Simulation summary

ordered Al₀.₅Ga₀.₅P₀.₅As₀.₅ (P4̄m2), 4 + 4 superlattice; GLLB-SC; electron effective mass 0.34 m0
ordered HfGe₀.₅Si₀.₅O₄ (I4̄); r²SCAN; electron effective mass 1.33 m0
PbGeZn₂O₄ (P4mm), 1 + 1 superlattice; rev-vdW-DF2; electron effective mass 0.74 m0
ordered SnS₀.₂₅Se₀.₇₅ (Pm); rev-vdW-DF2; electron effective mass 0.16 m0
CsAuO (Cmcm); PBEsol; electron effective mass 1.03 m0
ordered Mo₀.₅W₀.₅S₀.₅Se₁.₅ (P3m1), 1 + 1 superlattice; LDA; electron effective mass 0.50 m0
ScInGa2O6 (P-6m2), 2 + 2 superlattice; r²SCAN; electron effective mass 0.40 m0
ordered Cd₀.₅Zn₀.₅Te₀.₂₅Se₀.₅S₀.₂₅ (R3m), 1 + 1 superlattice; LDA (remark: doubtful: the gap is so narrow that the bands may be inverted); electron effective mass 0.06 m0